Simulation summary

DFT-LDA run on triclinic Au2InGaTe4 [P1] (remark: doubtful: it includes the strain energy of another functional's geometry) finished: excess enthalpy over a mechanical mixture of P1 AuGaTe2 and P1 AuInTe2 = -21.99 meV/atom